Simulation summary

1. Ca3MnCuO5 in Imm2: AM05 V/N 12 A^3/atom
2. CaY2Pt3 in P4/mmm: DFT-LDA electronic density of states near the Fermi level (within about 0.4 eV) 0.450 states/eV per atom
3. ZrTiTe4 in P2/m, sheared by +1.8% between the [010] and [100] axes: r2SCAN+D3(BJ) (remark: doubtful) electronic density of states near the Fermi level (within about 0.2 eV) 0.304 states/eV per atom
4. TaNbCS2 in C2/m: HSE06+D3(BJ) electronic density of states near the Fermi level (within about 0.2 eV) 0.225 states/eV per atom
5. GeSi2 in P3m1, -2.4% uniaxial strain along [0001]: HSEsol calculated smallest valence-to-conduction band gap at the same k-point 1.517 eV
6. CrMn2Ga in Fm-3m, +1.2% (001) biaxial strain: r2SCAN meta-GGA (remark: doubtful: the run may have ended in a false, metastable or unconverged electronic or spin state; without LO-TO splitting) top zone-centre optical mode 250 cm⁻¹
7. GaCl2I in P-1: r2SCAN+D3(BJ) V/N 32 A^3/atom
8. LiSeO3F in C2/m: r2SCAN+D3(BJ) (remark: doubtful: two programs disagree under rVV10) unit cell dimension c 4.720 Å